Calculated properties

| Crystal | Symmetry | System | Method | Remark | Result | expt. |
|---|---|---|---|---|---|---|
| GeS2 | I-42d | - | r²SCAN | - | lattice constant a 5.679 Å; lattice constant c 9.015 Å; density 3.124 g/cm³; mean distance to the nearest neighbour 2.228 Å; mean distance from Ge to its 4 nearest neighbours 2.228 Å | a = 5.48, c = 9.14 Å (II); GeS2 (orthorhombic, Fdd2): density = 2.94 g/cm³ (287 K) |
| Sc2InAlN4 | P2/m | - | PET-OMAD-S (machine-learned potential) | - | bulk modulus 207 GPa | - |
| Zr3CuZn2 | P4/mmm | - | OFR2 | doubtful: it includes the strain energy of another functional's geometry | formation energy -0.23 eV/atom | - |
| Al2AsSb | P3m1 | -2.4% biaxial strain in the (10-10) plane | HSE | - | theoretical smallest direct gap 0.741 eV | - |
| RuCoAl | Cmcm | under biaxial strain of +0.8% in the (001) plane | HSE | - | theoretical band gap 0.00 eV | - |
| LiCu3TiTe4 | P-43m | (111)-plane biaxial strain: +4.5%, cell clamped out of plane | HSEsol+SOC | - | lowest optical phonon at the zone centre (negative if imaginary) 59.48 cm⁻¹ | - |
| FeRhSi2 | P4/mmm | constrained to the FeCoSi2 lattice | SCAN | - | net magnetic moment 0.26 μB/atom | - |
| MgLaCu2 | Fm-3m | - | r²SCAN | - | density of states within about 0.2 eV of the Fermi level 0.820 states/eV per atom; mean Fermi velocity 4.154 10⁵ m/s | - |
| Y4Te3Se5 | Fmm2 | - | r²SCAN | - | mean distance from Se to its 5 nearest neighbours 3.043 Å | - |
| LiKSTe4 | I-4 | - | HISS | - | theoretical smallest direct gap 1.009 eV | - |
| TiNiCu | Cmcm | - | AM05 | - | theoretical band gap 0.00 eV | - |
| Ta2AlC | R3m | - | GGA-PBEsol | - | lowest optical phonon at the zone centre (negative if imaginary) 137.8 cm⁻¹; resistivity from phonons at 300 K (in the basal plane) 9.431 μΩ cm; resistivity from phonons at 300 K (along c) 56.58 μΩ cm; electron-phonon coupling constant λ 0.307; electrons' mean free path at 300 K 10.77 nm | Ta2AlC (P63/mmc): resistivity = 23 μΩ cm (273 K), resistivity = 25.6 μΩ cm (ceramic) |
| Na2Be2SbAs | P-6m2 | 1:1 superlattice | LDA | - | hole mass (harmonic mean over directions) 0.309 m_e; shear modulus (Hill average) 31.17 GPa; Young's modulus (Hill average) 75.67 GPa; highest zone-centre vibration of the computed cell 632.7 cm⁻¹; Poisson's ratio (Hill average) 0.214; longitudinal speed of sound in a polycrystal 4.847 km/s | - |
| MgYAuAg | F-43m | - | GGA-PBEsol | - | density of states within about 0.2 eV of the Fermi level 0.627 states/eV per atom; mean Fermi velocity 5.886 10⁵ m/s; shear modulus (Hill average) 20.92 GPa; Young's modulus (Hill average) 58.01 GPa; elastic constant C11 109.7 GPa; elastic constant C12 73.10 GPa | - |
| Sr2CdIn3 | Cm | - | HISS | - | density of states within about 0.2 eV of the Fermi level 0.289 states/eV per atom | - |
| MgBi2Te4 | R-3m | - | rVV10 | - | formation energy -0.39 eV/atom | - |
| LuAlO3 | R-3c | constrained to the LaAlO3 lattice | GGA-PBEsol | - | lowest optical phonon at the zone centre (negative if imaginary) -134.1 cm⁻¹; mean electronic relative permittivity 4.283; long-wavelength refractive index (mean over directions) 2.070; birefringence (extraordinary less ordinary index) -0.034 | unstrained LuAlO3 (Pnma): refractive index = 1.94 (single crystal, at 365 nm, Ce-activated) |
| Mg2Sb2S4BrCl | Cm | - | B3LYP+SOC | - | theoretical band gap 2.93 eV | - |
| Zr2Hf2CoIrSi4 | C222 | on the lattice of Zr2Ta2CoIrSi4 | PBEsol+DMFT | - | largest lasting moment of a d shell in the paramagnet 0.441 μB; largest instantaneous moment of a d shell 1.466 μB; mass enhancement of the quasiparticles 1.240 | - |
| HfZr2Pt3Zn3 | Amm2 | - | r²SCAN | without LO-TO splitting | highest zone-center phonon frequency 209 cm-1 | - |
| Ag2PS4 | I-42m | - | LDA | doubtful: it includes the strain energy of another functional's geometry | formation energy -0.18 eV/atom | - |
| Ni3C | R-3c | - | GGA-PBEsol | - | volume 9.5 Å³/atom | - |
| SnSi4C5 | I-4m2 | - | GGA-PBEsol | - | shear modulus (Hill average) 154.9 GPa; Young's modulus (Hill average) 369.8 GPa; elastic constant C11 447.0 GPa; elastic constant C12 29.44 GPa; elastic constant C13 129.9 GPa | - |
| SnHfO3 | R3m | started as R3m | rSCAN | - | formation energy -2.71 eV/atom | - |